With r²SCAN+D4, we obtain for Sr2Ag [I4/mmm, #139] (in the Ba2Ag lattice) a mean Fermi velocity of 4.186 10⁵ m/s.
Calculations on Ti3In [Pm-3m, #221] with vdW-DF3-opt1 (remark: doubtful) yield a mean Fermi velocity of 2.024 10⁵ m/s.
Calculations on BaNi [P6_3/mmc, #194] with HSE06 (remark: doubtful) yield a mean Fermi velocity of 4.439 10⁵ m/s.
Calculations on Ga2Zn [C2/m, #12] with HISS+SOC (remark: doubtful) yield a mean Fermi velocity of 15.62 10⁵ m/s.
Calculations on Cr3Co [Pmmm, #47] with PBEsol yield a mean Fermi velocity of 3.101 10⁵ m/s.
With LDA (VWN), we obtain for Ta2WTi [Fm-3m, #225] (in the Ta2WRu lattice) (remark: doubtful) a mean Fermi velocity of 4.910 10⁵ m/s.
Calculations on ordered TiSi0.5Ge0.5 [Cmmm, #65] with r2SCAN (remark: doubtful) yield a mean Fermi velocity of 3.295 10⁵ m/s.
Calculations on InCu3 [P-6m2, #187] with r²SCAN+SOC yield a mean Fermi velocity of 8.840 10⁵ m/s.
Calculations on Sr2IrZn [R3m] with r2SCAN (remark: doubtful) yield a mean Fermi velocity of 4.134 10⁵ m/s.
With r2SCAN, we obtain for MoSi2 [P4/mmm] (on the lattice of MoAl2) (remark: doubtful) a mean Fermi velocity of 7.064 10⁵ m/s.
Calculations on vulcanite copper(II) telluride [Pmmn, #59] with r²SCAN+D3(BJ) yield a mean Fermi velocity of 7.615 10⁵ m/s.
With PBEsol, we obtain for LaYCu2 [P4/mmm] (remark: doubtful) a mean Fermi velocity of 4.167 10⁵ m/s.